DFT results

Calculations on NbTaLi2O6 (space group R3) with SCAN (remark: doubtful: it includes the strain energy of another functional's geometry) yield an energy of mixing from LiTaO3 and LiNbO3 in the R3c structure of 1.508 meV/atom.